DFT (r2SCAN) predicts that tetragonal ordered SrS0.25Se0.75 (space group P4/mmm) (remark: without LO-TO splitting) has a highest phonon wavenumber at q = 0 (without LO–TO splitting) of 225 cm⁻¹.
r2SCAN+D3(BJ) predicts that ZrTiVS6 (space group P3m1) (on the lattice of ZrTiSnS6) (remark: without LO-TO splitting) has a highest phonon wavenumber at q = 0 (without LO–TO splitting) of 362 cm⁻¹.
DFT (PBEsol) gives Sc5FeSe6 (space group P-31m) (remark: not the ground state; without LO-TO splitting) a highest phonon wavenumber at q = 0 (without LO–TO splitting) of 289 cm⁻¹.
PET-MAD-S 1.6 (machine-learned potential) gives La2PdCuAl4 (space group Amm2) (remark: without LO-TO splitting) a highest phonon wavenumber at q = 0 (without LO–TO splitting) of 326 cm⁻¹.
hybrid DFT (HSE06) predicts that NbSiP (space group P4/nmm) (+4.5% shear strain between [001] and [110]) (remark: without LO-TO splitting) has a highest phonon wavenumber at q = 0 (without LO–TO splitting) of 474 cm⁻¹.
SevenNet-l3i5 (machine-learned potential) gives δ-AuSn ([1-100] axis strained uniaxially by +1%) (remark: without LO-TO splitting) a highest phonon wavenumber at q = 0 (without LO–TO splitting) of 109 cm⁻¹.
DFT (PBEsol) predicts that tetragonal Cu2MnSiSe4 (space group I-42m) (ε_biax = -0.8% in the (001) plane) (remark: without LO-TO splitting) has a highest phonon wavenumber at q = 0 (without LO–TO splitting) of 394 cm⁻¹.
HISS predicts that tetragonal intermetallic AgLa2Y (space group I-4m2) (remark: without LO-TO splitting) has a highest phonon wavenumber at q = 0 (without LO–TO splitting) of 126 cm⁻¹.